First-principles data

[DD-PBE0 on HSE06 geometries] rutile SnO2 (P42/mnm), Pd on Sn's site, charge -1, spin 1/2, about C2h symmetry, nucleus: Sn with 6 O at 2.05 to 2.09 Å, 3.68 Å from the atom with the most spin, mean of 2 alike (remark: rough, as it's sensitive to the k-mesh; the isotropic part lacks core polarization): isotropic ¹¹⁹Sn hyperfine coupling a = -14.0 MHz, axial ¹¹⁹Sn hyperfine coupling b (A∥ = a + 2b) = -1.06 MHz